{"formula": "pristine NiAl (110) facet", "case": "O atom (bonded to N, and to Al of the surface) of intact adsorbed NO, at a coverage of 1.08/nm²", "xc": "RPBE ΔSCF on r2SCAN+rVV10 geometries", "remark": "its lab check passed, but had no case like this", "core-level O 1s binding energy (from the Fermi level, calibrated to one measured line) [eV]": 530.65}